Simulation summary

Within HSE06, an O vacancy near the SiO2/Si(001) interface (model 3) (interface 1, depth 0.4 Å into a-SiO2, 2 silicon neighbors) (remark: one site in one model; one charge is only metastable; this method missed its lab check) is found to have a Fermi energy relative to the Si VBM at which charge states +2 and 0 are equally stable of -1.14 eV, an EC − Et (+2/0, Si) of 2.26 eV, a (+2/0) charge transition level above the VBM of amorphous SiO2 of 2.31 eV, an energy from the +2/0 transition level up to the amorphous SiO2 CBM of 5.16 eV, a Fermi energy relative to the Si VBM at which charge states +1 and 0 are equally stable of -2.55 eV and an EC − Et (+1/0, Si) of 3.67 eV.